Calculated properties

| Crystal | Case | Functional | Remark | Result |
|---|---|---|---|---|
| single free-standing layer of hexagonal BN | one impact of a neutral 25 eV H atom, incident along the normal, on a line that passes 0.71 Å from B at the top and 0.73 Å from N at the top, slab at 0 K | r2SCAN molecular dynamics | not checked against measurements; one trajectory, not a mean | number of substrate bonds left broken 0.00 |
| H2SO5 oxidation of the Ge–Ge linkage of GeH(GeH3)(OH)-GeH3 (a molecular model of germanium) in water | 3 additional explicit water molecules, 1 M preassociated etchant, stepwise oxidation | B3LYP-D4/C-PCM | this method missed its lab check; B3LYP-D4 and ωB97M-V disagree, so the saddle may be misplaced; ωB97M-V's barriers for Ge and SiGe are far above those from measured etch rates | ΔG at 25 °C from the lower to the upper of the two points defining the ωB97M-V barrier 72.2 kJ mol⁻¹ |